DFT results

- ordered Sn0.25Si0.75C in P-43m, no. 215, uniaxial strain ∥ [111]: -0.8%: GFN1-xTB (tight binding) electron effective mass m* 0.52 m₀